## low-density amorphous InGaZnO4 (5.53 g/cm³), Zn atom (bonded to 4 O; 3.68 Å from the defect) at an O vacancy holding two H (charge +2; as one H on metal and a hydroxyl; the missing O was bonded to 2 In and 2 Zn; nearest metals In at 1.9 Å, In at 2.1 Å, Zn at 2.4 Å, Zn at 3.1 Å and Ga at 3.6 Å)
HSE06 on r²SCAN geometries results
remark: such values missed their lab check; a learned potential made the glass
⁶⁷Zn quadrupolar coupling constant C_Q: 40.9 MHz